Relaxed structures from a DFT study of Cr on W's site at the 1/2⟨111⟩ 71° mixed dislocation in W (Im-3m)

They can include metastable forms and reference structures, such as a clean host or a free molecule. Learned potentials proposed many of the starting structures, and made any amorphous part.

The defect in the dipole's cell (CrW608), relaxed in PBEsol with the first 420 atoms held:
609
Lattice="37.532 0 -0.4553 1.2473 31.2353 0.4388 0 0 8.1959" pbc="T T T"
W 36.922 8.81 -0.157
W 33.022 10.916 -0.154
W 36.726 13.341 -0.213
W 25.342 1.913 -0.13
W 33.29 2.059 -0.055
W 29.279 4.149 -0.1
W 21.42 4.219 -0.142
W 37.208 4.397 -0.07
W 25.363 6.362 -0.116
W 33.159 6.452 -0.11
W 17.566 6.561 -0.118
W 29.231 8.595 -0.12
W 21.526 8.669 -0.101
W 25.385 10.83 -0.106
W 17.797 11.057 -0.054
W 21.614 13.177 -0.065
W 37.399 0.061 0.01
W 13.908 8.953 -0.039
W 6.756 9.249 0.12
W 10.371 11.446 0.058
W 6.653 13.708 0.131
W 2.994 11.273 0.212
W 22.564 31.059 0.244
W 3.523 6.744 0.343
W 3.838 2.419 0.469
W 7.911 0.322 0.568
W 7.907 4.784 0.565
W 15.943 0.062 0.672
W 20.04 2.066 0.737
W 11.978 2.424 0.666
W 35.546 11.012 0.735
W 27.98 1.911 0.811
W 24.043 4.155 0.781
W 31.907 4.207 0.823
W 16.131 4.413 0.751
W 27.957 6.356 0.797
W 20.171 6.474 0.792
W 35.771 6.537 0.798
W 12.288 6.76 0.789
W 24.091 8.611 0.802
W 31.803 8.641 0.783
W 16.423 8.842 0.838
W 27.934 10.818 0.79
W 20.313 10.959 0.836
W 35.968 2.169 0.872
W 12.826 11.303 0.92
W 16.62 13.393 0.892
W 16.709 17.959 0.935
W 9.076 9.259 1.008
W 9.16 13.718 0.997
W 12.926 15.843 0.955
W 9.161 18.182 1.005
W 5.337 20.39 1.029
W 12.977 20.359 0.983
W 16.852 22.491 0.982
W 9.16 22.655 1.008
W 13.052 24.835 1.013
W 5.264 24.85 1.003
W 1.271 26.945 0.972
W 17.036 26.93 1.043
W 9.16 27.111 1.008
W 5.193 29.272 0.968
W 13.122 29.267 1.047
W 5.451 11.428 1.072
W 1.678 13.475 1.123
W 5.385 15.907 1.051
W 1.912 8.925 1.174
W 2.36 4.516 1.311
W 6.277 6.861 1.318
W 2.561 0.18 1.399
W 6.558 2.53 1.437
W 37.383 29.07 1.386
W 10.575 0.283 1.526
W 14.682 2.297 1.61
W 10.719 4.663 1.593
W 22.698 1.971 1.667
W 30.627 1.967 1.747
W 26.66 4.128 1.707
W 18.784 4.309 1.671
W 34.549 4.293 1.742
W 22.768 6.404 1.702
W 30.556 6.389 1.712
W 14.949 6.658 1.708
W 26.66 8.584 1.707
W 18.968 8.748 1.732
W 34.368 8.715 1.682
W 30.483 10.849 1.685
W 22.843 10.88 1.731
W 11.452 9.096 1.848
W 15.3 11.17 1.795
W 19.111 13.28 1.779
W 15.421 15.735 1.838
W 7.911 11.514 1.931
W 11.654 13.638 1.864
W 7.902 15.95 1.929
W 11.69 18.141 1.892
W 15.507 20.279 1.878
W 7.886 20.421 1.924
W 4.017 22.598 1.932
W 11.729 22.629 1.912
W 15.649 24.765 1.923
W 7.863 24.883 1.917
W 3.912 27.032 1.891
W 11.777 27.084 1.933
W 7.839 29.327 1.903
W 4.376 9.074 2.019
W 4.16 13.613 1.998
W 4.102 18.114 1.963
W 15.78 29.173 1.978
W 19.877 31.177 2.043
W 0.517 11.131 2.072
W 0.861 6.637 2.158
W 35.952 31.177 2.249
W 5.245 0.282 2.342
W 1.129 2.289 2.257
W 5.096 4.655 2.27
W 9.261 2.533 2.429
W 13.256 0.18 2.469
W 17.369 2.176 2.541
W 9.531 6.867 2.54
W 36.726 13.341 2.519
W 25.342 1.913 2.602
W 29.279 4.149 2.632
W 21.42 4.219 2.59
W 13.451 4.529 2.555
W 25.363 6.362 2.616
W 33.159 6.452 2.622
W 17.566 6.561 2.614
W 29.231 8.595 2.612
W 21.526 8.669 2.631
W 36.922 8.81 2.575
W 25.385 10.83 2.626
W 33.022 10.916 2.578
W 37.399 0.061 2.742
W 33.29 2.059 2.677
W 37.208 4.397 2.662
W 13.908 8.953 2.693
W 17.797 11.057 2.678
W 21.614 13.177 2.667
W 14.137 13.515 2.74
W 17.91 15.619 2.723
W 10.371 11.446 2.79
W 10.42 15.925 2.807
W 14.206 18.062 2.78
W 6.628 18.173 2.849
W 18.023 20.182 2.768
W 10.435 20.409 2.82
W 6.588 22.644 2.835
W 14.294 22.57 2.815
W 18.254 24.677 2.832
W 2.66 24.786 2.824
W 10.456 24.877 2.831
W 6.541 27.09 2.815
W 2.529 29.18 2.769
W 10.478 29.326 2.844
W 6.756 9.249 2.852
W 2.994 11.273 2.944
W 6.653 13.708 2.863
W 2.88 15.809 2.904
W 2.798 20.323 2.869
W 14.401 27.02 2.856
W 18.451 29.062 2.905
W 22.564 31.059 2.976
W 3.523 6.744 3.075
W 3.838 2.419 3.201
W 7.911 0.322 3.3
W 7.907 4.784 3.297
W 15.943 0.062 3.404
W 11.978 2.424 3.398
W 27.98 1.911 3.543
W 20.04 2.066 3.469
W 24.043 4.155 3.513
W 16.131 4.413 3.483
W 27.957 6.356 3.529
W 20.171 6.474 3.524
W 35.771 6.537 3.53
W 12.288 6.76 3.521
W 24.091 8.611 3.534
W 31.803 8.641 3.515
W 27.934 10.818 3.522
W 35.546 11.012 3.467
W 35.968 2.169 3.604
W 31.907 4.207 3.555
W 16.423 8.842 3.57
W 20.313 10.959 3.568
W 16.62 13.393 3.624
W 9.076 9.259 3.741
W 12.826 11.303 3.652
W 9.16 13.718 3.729
W 12.926 15.843 3.687
W 16.709 17.959 3.667
W 9.161 18.182 3.737
W 12.977 20.359 3.715
W 16.852 22.491 3.714
W 9.16 22.655 3.74
W 13.052 24.835 3.745
W 5.264 24.85 3.735
W 1.271 26.945 3.704
W 9.16 27.111 3.74
W 5.193 29.272 3.7
W 5.451 11.428 3.804
W 5.385 15.907 3.783
W 5.337 20.39 3.761
W 17.036 26.93 3.775
W 13.122 29.267 3.779
W 1.912 8.925 3.906
W 1.678 13.475 3.855
W 2.36 4.516 4.043
W 6.277 6.861 4.05
W 2.561 0.18 4.131
W 37.383 29.07 4.118
W 6.558 2.53 4.169
W 10.576 0.283 4.258
W 14.682 2.297 4.342
W 10.719 4.663 4.325
W 22.698 1.971 4.399
W 26.66 4.128 4.439
W 18.784 4.309 4.403
W 22.768 6.404 4.434
W 30.556 6.389 4.444
W 14.949 6.658 4.44
W 26.66 8.584 4.439
W 34.368 8.715 4.414
W 30.483 10.849 4.417
W 30.627 1.967 4.479
W 34.549 4.293 4.474
W 18.968 8.748 4.464
W 22.843 10.88 4.463
W 15.3 11.17 4.526
W 19.111 13.28 4.511
W 11.452 9.096 4.58
W 11.655 13.638 4.596
W 15.421 15.735 4.57
W 11.69 18.141 4.624
W 15.507 20.279 4.61
W 11.729 22.629 4.644
W 7.863 24.883 4.649
W 3.912 27.032 4.623
W 7.839 29.327 4.635
W 7.911 11.514 4.663
W 4.16 13.613 4.73
W 7.902 15.95 4.661
W 4.102 18.114 4.695
W 7.886 20.421 4.656
W 4.017 22.598 4.664
W 15.649 24.765 4.655
W 11.777 27.084 4.665
W 15.78 29.173 4.71
W 4.376 9.074 4.751
W 0.517 11.131 4.804
W 19.877 31.177 4.775
W 0.861 6.637 4.89
W 1.129 2.289 4.989
W 5.096 4.655 5.002
W 35.952 31.177 4.981
W 5.245 0.282 5.074
W 13.256 0.18 5.201
W 9.261 2.533 5.161
W 25.342 1.913 5.334
W 17.369 2.176 5.273
W 21.42 4.219 5.322
W 13.451 4.529 5.287
W 25.363 6.362 5.348
W 17.566 6.561 5.346
W 9.53 6.866 5.272
W 29.231 8.595 5.344
W 36.922 8.81 5.307
W 33.022 10.916 5.31
W 36.726 13.341 5.251
W 33.29 2.059 5.409
W 29.279 4.149 5.364
W 37.207 4.397 5.394
W 33.159 6.452 5.354
W 21.526 8.669 5.363
W 13.908 8.953 5.425
W 25.385 10.83 5.358
W 17.797 11.057 5.41
W 21.614 13.177 5.399
W 37.399 0.061 5.474
W 10.371 11.446 5.522
W 14.137 13.515 5.472
W 17.91 15.619 5.455
W 10.42 15.925 5.539
W 14.206 18.062 5.511
W 18.023 20.182 5.5
W 14.294 22.57 5.547
W 6.541 27.09 5.547
W 2.529 29.18 5.501
W 6.756 9.249 5.584
W 6.653 13.708 5.595
W 2.88 15.809 5.636
W 6.628 18.173 5.581
W 2.798 20.323 5.601
W 10.435 20.409 5.552
W 6.588 22.644 5.567
W 18.254 24.677 5.564
W 2.66 24.786 5.556
W 10.456 24.877 5.563
W 14.401 27.02 5.588
W 18.451 29.062 5.637
W 10.478 29.326 5.576
W 2.994 11.273 5.676
W 22.564 31.059 5.708
W 3.523 6.744 5.807
W 3.838 2.419 5.933
W 7.911 0.322 6.032
W 7.907 4.784 6.029
W 15.943 0.062 6.136
W 11.978 2.424 6.13
W 20.04 2.066 6.201
W 24.043 4.155 6.245
W 16.131 4.413 6.215
W 31.803 8.641 6.246
W 35.546 11.012 6.199
W 27.98 1.911 6.275
W 35.968 2.169 6.336
W 31.907 4.207 6.287
W 27.957 6.356 6.261
W 20.171 6.474 6.256
W 35.771 6.537 6.262
W 12.288 6.76 6.253
W 24.091 8.611 6.266
W 16.423 8.842 6.302
W 27.934 10.818 6.254
W 20.313 10.959 6.3
W 12.826 11.303 6.384
W 16.62 13.393 6.356
W 12.926 15.843 6.419
W 16.709 17.959 6.399
W 12.977 20.359 6.447
W 16.852 22.491 6.446
W 1.271 26.945 6.436
W 5.193 29.272 6.432
W 9.076 9.26 6.472
W 5.451 11.428 6.536
W 9.16 13.718 6.46
W 5.385 15.907 6.515
W 9.161 18.182 6.469
W 5.337 20.39 6.493
W 9.16 22.655 6.472
W 13.052 24.835 6.477
W 5.264 24.85 6.467
W 17.036 26.93 6.507
W 9.16 27.111 6.472
W 13.122 29.267 6.511
W 1.912 8.925 6.638
W 1.678 13.475 6.587
W 2.36 4.516 6.775
W 6.277 6.861 6.782
W 2.561 0.18 6.863
W 6.558 2.53 6.901
W 37.383 29.07 6.85
W 10.575 0.283 6.99
W 22.698 1.971 7.132
W 14.682 2.297 7.074
W 18.784 4.309 7.135
W 10.719 4.663 7.057
W 34.368 8.715 7.146
W 30.483 10.849 7.149
W 30.627 1.967 7.211
W 26.66 4.128 7.171
W 34.549 4.293 7.206
W 22.768 6.404 7.166
W 30.556 6.389 7.176
W 14.949 6.658 7.172
W 26.66 8.584 7.171
W 18.968 8.748 7.196
W 22.843 10.88 7.195
W 19.111 13.28 7.243
W 11.452 9.096 7.312
W 15.3 11.17 7.259
W 11.654 13.638 7.328
W 15.421 15.735 7.302
W 15.507 20.279 7.342
W 7.911 11.514 7.395
W 7.902 15.95 7.393
W 4.102 18.114 7.427
W 11.69 18.141 7.356
W 7.886 20.421 7.388
W 4.017 22.598 7.396
W 11.729 22.629 7.376
W 15.649 24.765 7.387
W 7.863 24.883 7.381
W 3.912 27.032 7.355
W 11.777 27.084 7.397
W 15.78 29.173 7.442
W 7.839 29.327 7.367
W 4.376 9.074 7.483
W 0.517 11.131 7.536
W 4.16 13.613 7.462
W 19.877 31.177 7.507
W 0.861 6.637 7.622
W 1.129 2.289 7.721
W 5.096 4.655 7.734
W 35.952 31.177 7.713
W 5.245 0.282 7.806
W 13.256 0.18 7.933
W 9.261 2.532 7.893
W 17.369 2.176 8.005
W 13.451 4.529 8.019
W 9.531 6.866 8.004
W 14.137 13.515 8.204
W 17.91 15.619 8.187
W 14.206 18.062 8.244
W 18.023 20.182 8.232
W 2.529 29.18 8.234
W 10.42 15.925 8.271
W 6.628 18.173 8.313
W 2.798 20.323 8.333
W 10.435 20.409 8.284
W 6.588 22.644 8.299
W 14.294 22.57 8.279
W 18.254 24.677 8.296
W 2.66 24.786 8.288
W 10.456 24.877 8.295
W 14.401 27.02 8.32
W 6.541 27.09 8.279
W 10.478 29.326 8.308
W 2.88 15.809 8.368
W 18.451 29.062 8.369
W 29.191 13.066 -0.135
W 26.266 24.38 0.167
W 22.367 26.711 0.159
W 26.559 28.704 0.282
W 30.699 26.56 0.44
W 30.572 30.952 0.371
W 34.685 28.946 0.456
W 35.298 20.111 0.641
W 34.947 24.6 0.554
W 35.433 15.555 0.689
W 31.662 17.626 0.714
W 31.371 22.172 0.666
W 24.13 13.101 0.822
W 31.718 13.124 0.751
W 27.919 15.291 0.786
W 27.929 19.747 0.776
W 20.402 15.507 0.876
W 24.173 17.612 0.851
W 20.527 20.073 0.921
W 24.395 22.154 0.87
W 1.448 22.524 1.032
W 20.872 24.58 1.006
W 1.59 18.019 1.079
W 25.094 26.58 1.119
W 21.137 28.943 1.104
W 25.245 30.956 1.188
W 29.257 28.701 1.275
W 33.255 31.055 1.315
W 29.501 24.326 1.378
W 33.446 26.715 1.4
W 37.802 20.229 1.523
W 33.878 22.317 1.53
W 37.576 24.701 1.46
W 34.23 13.221 1.635
W 37.92 15.685 1.569
W 34.142 17.764 1.59
W 30.375 19.804 1.636
W 26.658 13.059 1.71
W 30.436 15.331 1.662
W 26.666 17.53 1.717
W 26.781 21.997 1.689
W 22.896 15.401 1.759
W 19.204 17.849 1.822
W 23.007 19.945 1.795
W 19.403 22.396 1.877
W 23.528 24.481 1.925
W 19.688 26.826 1.963
W 23.841 28.816 2.048
W 27.906 26.448 2.144
W 27.909 30.914 2.145
W 31.972 28.81 2.244
W 36.139 26.84 2.328
W 36.419 22.43 2.413
W 32.28 24.487 2.366
W 32.941 15.429 2.541
W 36.626 17.899 2.471
W 32.823 19.968 2.498
W 29.191 13.066 2.597
W 25.402 15.32 2.639
W 29.169 17.532 2.581
W 29.081 21.966 2.565
W 21.69 17.731 2.707
W 25.464 19.807 2.656
W 21.924 22.289 2.758
W 26.284 24.371 2.897
W 22.367 26.711 2.891
W 26.559 28.704 3.015
W 30.573 30.953 3.104
W 30.704 26.563 3.172
W 34.685 28.946 3.188
W 34.949 24.601 3.285
W 35.432 15.555 3.421
W 31.662 17.623 3.448
W 35.3 20.11 3.373
W 31.439 22.158 3.422
W 31.718 13.125 3.483
W 27.919 15.291 3.518
W 27.918 19.729 3.514
W 24.13 13.101 3.554
W 20.401 15.507 3.608
W 24.172 17.611 3.584
W 24.391 22.152 3.603
W 20.528 20.074 3.654
W 20.872 24.58 3.739
W 1.59 18.019 3.81
W 1.448 22.524 3.764
W 21.137 28.943 3.836
W 25.099 26.576 3.851
W 25.245 30.956 3.919
W 29.258 28.701 4.008
W 33.255 31.054 4.048
W 29.522 24.352 4.126
W 33.447 26.715 4.133
W 37.577 24.701 4.192
W 37.92 15.685 4.301
W 34.142 17.764 4.322
W 37.803 20.229 4.254
W 33.9 22.313 4.268
W 26.658 13.059 4.441
W 34.23 13.221 4.367
W 30.436 15.331 4.394
W 30.375 19.804 4.373
W 26.773 21.99 4.435
W 22.896 15.401 4.491
W 26.664 17.527 4.45
W 23.009 19.947 4.53
W 19.204 17.849 4.554
W 19.406 22.397 4.61
W 23.532 24.48 4.657
W 19.689 26.826 4.695
W 23.841 28.816 4.779
W 27.908 26.448 4.879
W 27.909 30.914 4.877
W 31.97 28.807 4.977
W 36.424 22.43 5.146
W 32.283 24.486 5.101
W 36.139 26.84 5.06
W 36.626 17.899 5.204
W 32.825 19.963 5.233
W 29.191 13.066 5.329
W 32.94 15.43 5.274
W 29.168 17.533 5.316
W 29.079 21.968 5.344
W 25.402 15.319 5.372
W 21.69 17.731 5.439
W 25.467 19.812 5.396
W 21.937 22.292 5.493
W 26.287 24.374 5.63
W 22.368 26.711 5.623
W 26.559 28.705 5.746
W 30.573 30.952 5.836
W 30.7 26.555 5.912
W 34.685 28.946 5.92
W 34.949 24.601 6.018
W 35.301 20.109 6.106
W 31.718 13.125 6.215
W 27.919 15.291 6.25
W 35.432 15.554 6.153
W 31.661 17.627 6.181
W 31.437 22.156 6.163
W 24.13 13.101 6.286
W 20.402 15.507 6.34
W 24.172 17.611 6.316
W 27.918 19.727 6.252
W 24.43 22.161 6.349
W 20.53 20.075 6.385
W 1.59 18.019 6.543
W 1.449 22.524 6.496
W 20.873 24.58 6.47
W 25.097 26.579 6.581
W 21.137 28.943 6.568
W 29.257 28.698 6.739
W 25.245 30.956 6.652
W 33.255 31.054 6.779
W 29.498 24.293 6.895
W 37.577 24.702 6.924
W 33.447 26.715 6.866
W 37.92 15.685 7.033
W 37.804 20.228 6.987
W 33.897 22.314 7.003
W 34.229 13.221 7.099
W 30.435 15.331 7.126
W 34.142 17.765 7.055
W 30.363 19.825 7.113
W 26.658 13.059 7.173
W 22.896 15.401 7.223
W 26.665 17.529 7.184
W 26.864 22.021 7.202
W 19.204 17.849 7.286
W 23.011 19.949 7.26
W 19.404 22.397 7.341
W 23.53 24.48 7.386
W 19.689 26.826 7.427
W 23.841 28.816 7.511
W 27.905 26.441 7.61
W 27.909 30.914 7.609
W 31.971 28.809 7.708
W 32.272 24.484 7.833
W 36.138 26.84 7.793
W 36.626 17.899 7.936
W 36.423 22.43 7.879
W 32.941 15.429 8.005
W 29.169 17.534 8.047
W 32.818 19.972 7.965
Cr 29.092 21.893 8.046
W 25.402 15.319 8.104
W 25.471 19.814 8.121
W 21.69 17.732 8.17
W 21.927 22.29 8.22
